zinc-blende gallium phosphide, Ru_Ga, 1 in 27
functional: DFT-PBEsol
remark: doubtful
ΔE_sub: 1.52 eV

Mn₄TiSc [F4̄3m], Hf_Sc, 1 in 4
functional: MS0
remark: doubtful
density of states within about 0.4 eV of the Fermi energy: 0.532 states/eV per atom
spin polarisation of the electronic states near the Fermi level: -4.54 %
net μ_spin per cell: 14.03 μ_B
largest local magnetic moment (spin contribution): 1.292 μ_B

RhW(100) surface [Pmma], 8.8 Å film
functional: DFT (LDA)
density of states within about 0.2 eV of the Fermi energy: 0.854 states/eV per atom

CsCl-type CoSc, W_Sc, 1 in 16
functional: r2SCAN+rVV10
remark: doubtful
ΔE_sub: 0.54 eV